Computed values

According to r2SCAN meta-GGA, ordered Ge<sub>0.625</sub>Si<sub>0.375</sub>O<sub>2</sub> (space group P3<sub>1</sub>21) has a magnetic moment per atom of 0.0 μB/atom. At the HSE06 hybrid DFT level, NaLiS (space group P6<sub>3</sub>/mmc) shows a theoretical E<sub>g</sub> of 4.2 eV.